Calculations on a Zn atom (bonded to 4 O; 3.75 Å from the defect) at interstitial H (charge -1; as a hydroxyl; nearest metals Zn at 2.2 Å, Zn at 2.4 Å, In at 2.8 Å, Ga at 2.9 Å and Zn at 3.1 Å) in amorphous-phase InGaZnO4 with LAK on r²SCAN geometries (remark: such values missed their lab check; a learned potential made the glass; metals trap two of the electrons, and in HSE06 such forms are almost never as stable as charge +1; includes a lasting rearrangement of the glass) yield a ⁶⁷Zn quadrupole coupling constant (C_Q) of 23.2 MHz.

Calculations on a Zn atom (bonded to 4 O; 2.83 Å from the defect) at an O vacancy holding one H (charge +1; as H on metal; the missing O was bonded to 1 In and 2 Zn; nearest metals Zn at 1.8 Å, In at 2.0 Å, Zn at 2.8 Å, Zn at 2.9 Å and Zn at 3.0 Å) in amorphous mixed oxide of indium, gallium and zinc in the atomic proportions 1:1:2 with LAK on r²SCAN geometries (remark: such values missed their lab check; a learned potential made the glass; the sign means little, as η is near 1) yield a ⁶⁷Zn quadrupole coupling constant (C_Q) of -33.8 MHz.